Computed values

polar orthorhombic (Pca21) HfO2 with Sc on 6.25% of the cation sites and V on 6.25% of the cation sites, stress-free, one quasi-random Hf28Sc2V2O64 cell, lowest unconstrained path found for polarization reversal in 32 formula units
functional: DFT (r2SCAN)
remark: not checked against measurements
switching barrier: 23.9 meV per formula unit

holmium-doped HfO2 in the polar Pca2_1 phase, Ho on 6.25% of cation sites with compensating V_O on 1.56% of O sites, stress-free, one quasi-random Hf30Ho2O63 cell, uniform polarization reversal with the polar and spacer layers swapping roles
functional: DFT (r2SCAN)
remark: not checked against measurements; another path to the same state is lower
switching barrier: 69.6 meV per formula unit

Al-substituted wurtzite Zn0.67Mg0.33O (cation-site fraction 4.17%) with compensating cation vacancies (cation-site fraction 2.08%), stress-free, one quasi-random Zn29Mg16Al2O48 cell, uniform polarization reversal through the layered hexagonal structure
functional: DFT-LDA
remark: not checked against measurements
switching barrier: 41.2 meV per formula unit
energy of the reversed state relative to the start, with the dopants left in place: -1.9 meV per formula unit

polar orthorhombic (Pca21) ZrO2 with Y on 3.12% of the cation sites and Cl on 1.56% of the anion sites, stress-free, one quasi-random Zr31YO63Cl cell, uniform polarization reversal with oxygen crossing the cation planes, through Pbcm
functional: DFT (r2SCAN)
remark: not checked against measurements
switching barrier: 134.8 meV per formula unit
energy of the reversed state relative to the start, with the dopants left in place: 5.5 meV per formula unit
spontaneous polarization (half the charge switched along c): 65.8 μC/cm²